With BEEF-vdW, we obtain for Ca_Y in LaY₂Ir₇Cu₂ (space group C2/m) (sublattice concentration 1/6) a N(E) within ~0.4 eV of E_F of 0.739 states/eV per atom.